## Pb6SeTe5 in No. 2, P_Te center (site 2 of 3), substitution level 1/10
GGA-PBEsol results
remark: doubtful: it includes the strain energy of another functional's geometry
substitutional energy: 1.37 eV

## MnV in No. 221, In_V center, substitution level 1/16
PET-MAD-S 1.6 (machine-learned potential) results
substitutional energy: 1.63 eV

## Cs2HgS2 in No. 14, Ag_Hg center, substitution level 1/6
LDA results
remark: doubtful: it includes the strain energy of another functional's geometry
substitutional energy: 1.15 eV

## ordered Mg0.4Zn0.6O in No. 8, Ag_Zn center (site 3 of 3), substitution level 1/9
GGA-PBEsol results
remark: doubtful: it relaxed to a cell whose proportions differ from the given one's by over 8%
substitutional energy: 3.85 eV

## Sn5SSe9 in P3m1, Sb substituting for Se (site 8 of 9), 1 in 27
PBE+D3(BJ) results
substitutional energy: 1.52 eV

## C15 RbBi2, Cs_Rb center, substitution level 1/8
r²SCAN results
substitutional energy: -0.01 eV

## GeSi3O8 in C2, Sn substituting for Si (site 1 of 2), 1 in 6
revTPSS results
remark: doubtful: it includes the strain energy of another functional's geometry
substitutional energy: 4.57 eV

## diamond cubic silicon, Ge_Si center, substitution level 1/32
GGA-PBEsol results
substitutional energy: 0.03 eV

## Li2Pd4ZnSn in R-3m, Ag substituting for Zn, 1 in 4
r²SCAN results
substitutional energy: 1.14 eV

## Ta3TiC4 in Pm-3m, Zr substituting for Ti, 1 in 4
GGA-PBE results
substitutional energy: 0.17 eV

## PbAs2O6 in P-31m, Ti substituting for As, 1 in 6
r²SCAN results
substitutional energy: -4.26 eV

## AlB2-type vanadium diboride, Mn_V center, substitution level 1/8
GGA-PBE results
substitutional energy: 1.71 eV